Simulation summary

MgTi3N4 (Pm-3m) by r2SCAN+rVV10 -> bulk modulus 274 GPa
Zr7N8 (P-1) by r2SCAN+rVV10 -> bulk modulus 238 GPa
SrHgIn3 (I4mm) by r2SCAN+rVV10 -> bulk modulus 48 GPa
Ta4Co5 (I4/mmm) by r2SCAN -> bulk modulus 220 GPa
Sb2Si3O9 (P63/m) by r2SCAN+rVV10 -> bulk modulus 51 GPa
TlCuHf2Se5 (Cmcm) by r2SCAN+rVV10 -> bulk modulus 34 GPa
Mg2Zn3SeS4 (I-4m2) by r2SCAN+rVV10 -> bulk modulus 70 GPa
HfGaGe (Cmcm) by r2SCAN+rVV10 -> bulk modulus 122 GPa
cryolite-type Na3YF6 (P21/c) by r2SCAN+rVV10 -> bulk modulus 44 GPa
Ti3TlN (Pm-3m) by r2SCAN -> bulk modulus 153 GPa
Sc4BiSe2 (Cmcm) by r2SCAN -> bulk modulus 78 GPa
ordered HgSe0.25S0.75 (P3121) by r2SCAN -> bulk modulus 16 GPa
Ta3B2 (P4/mbm) by r2SCAN -> bulk modulus 273 GPa
ErPt2Si2 (P4/nmm) by r2SCAN -> bulk modulus 171 GPa
Rb2S5 (P212121) by r2SCAN+rVV10 -> bulk modulus 16 GPa
TiVCu (P4/nmm) by r2SCAN -> bulk modulus 127 GPa